Computed values

Formula; Case; Method; Remark; Result
α-cristobalite SiO2(101) surface with 4.9 single silanol groups per nm²; "C atom (in C6H16HfN2; bonded to 3 H and N; one of 2 alike) of the adsorbed product of the step O-H* + O-Hf(NEtMe)3* → (O)2Hf(NEtMe)2* + HNEtMe (earlier: Hf(NEtMe)4 binds at O-H and loses NEtMe as HNEtMe), coverage 0.61 per nm²"; PBEsol ΔSCF on r²SCAN+rVV10 geometries; "its lab check passed, but had no case like this; the product may have lower forms"; binding energy Eb of the carbon 1s level with respect to the vacuum level of the surface without adsorbates (calibrated to one measured line) 291.18 eV
clean m-HfO2(001); "C atom (in CH3; bonded to 3 H, and to Hf of the surface) of reacted AlMe3 (split into C2H6Al (on Hf and O) and CH3 (on Hf)), coverage 0.95 per nm²"; PBEsol ΔSCF on r²SCAN+rVV10 geometries; "its lab check passed, but had no case like this; the surface is metastable, as it has a lower form; other products may be lower"; binding energy Eb of the carbon 1s level with respect to the vacuum level of the surface without adsorbates (calibrated to one measured line) 288.33 eV
Ru(0001)-(2×2) with 0.25 ML of O in hcp sites; C atom (bonded to 3 H and C) of intact adsorbed Pt(MeCp)Me3, coverage 0.99 per nm²; r²SCAN ΔSCF on r²SCAN+rVV10 geometries; "its lab check passed, but had no case like this; partly dissociated, with a bond stretched by over 18%"; BE(C 1s) relative to the Fermi edge with single-line experimental calibration 284.94 eV